the gas-phase ligand exchange ZrF4 + GeH4 → ZrHF3 + GeH3F was studied in r2SCAN-D4//ωB97X-D3(BJ) (remark: not checked against measurements), where its ΔH of reaction at 298 K equals 173.5 kJ/mol. the gas-phase ligand exchange Cu(acac)2 + SiH2I2 → Cu(acac)I + SiH2IOC(CH3)(CHC(CH3)(O)) (acac: acetylacetonate) was studied in PW6B95-D3(BJ)//ωB97X-D3(BJ) (remark: not checked against measurements), where its ΔH of reaction at 298 K equals -11.4 kJ/mol. Within r2SCAN-D4//ωB97X-D3(BJ), the gas-phase reaction MoO2I2 + (CH3)3CNH2 → MoO2((CH3)3CNH)I + HI (remark: the same calculation in ωB97M-V missed its lab check on transition metals' reaction enthalpies) is found to have a ΔH of reaction at 298 K of 18.1 kJ/mol. the gas-phase protolysis Mo(CH2CHCH2)Cp(CO)2 + H2O2 → Mo(OOH)Cp(CO)2 + CH3CHCH2 was studied in r2SCAN-D4//ωB97X-D3(BJ) (remark: the same calculation in ωB97M-V missed its lab check on transition metals' reaction enthalpies), where its ΔH of reaction at 298 K equals 15.0 kJ/mol.